Crystal & System & Theory & Remark & Result \\
\hline
lanthanum- and tantalum-doped TiO$_2$ anatase (1 La and 1 Ta in place of titanium in 8 formula units) & energetically preferred among sampled configurations, mechanically free, P1 structure, axes a ≤ b of the anatase parent cell & PBEsol on r²SCAN+rVV10 geometries & not checked against measurements & mean Born effective charge of Ti along a 6.06 e; mean Born effective charge of Ti along b 6.10 e; mean Born effective charge of Ti along c 5.18 e; mean Born effective charge of La along a 3.86 e; mean Born effective charge of La along b 4.40 e; mean Born effective charge of La along c 4.86 e \\
a single Ru adatom on two layers of pseudomorphic Ru on Pt(111) & - & RPBE & not checked against measurements; the added element's arrangement is assumed & hopping diffusion barrier in the easiest direction 0.592 eV \\
O$_2$-substituted 1T-HfS$_2$ single layer, O$_2$ on the S sublattice, free-standing & - & HSE06 hybrid DFT & a shallow level, mostly set by the cell's size; depends on the cell's size; one charge is never the lowest in HSE06 (negative U); such values missed their lab check & transition level above valence band (-1/-2) 0.66 eV; transition level below conduction band (-1/-2) 1.53 eV; transition level relative to the vacuum level (-1/-2) -6.40 eV \\
amorphous oxide of In and Zn in the atomic ratio 1:3 & In atom (bonded to 6 O; to 4 O without the defect; 3.99 Å from the defect) at interstitial H (charge -1; as H on metal; nearest metals Zn at 1.7 Å, Zn at 1.7 Å, Zn at 2.6 Å, Zn at 2.6 Å and Zn at 2.7 Å) & r2SCAN meta-GGA & such values missed their lab check, which had only other elements; a learned potential made the glass; usually not the lowest form at this charge; the sign means little, as η is near 1 & quadrupole coupling C_Q of ¹¹⁵In -182 MHz; field-gradient asymmetry η 0.90 \\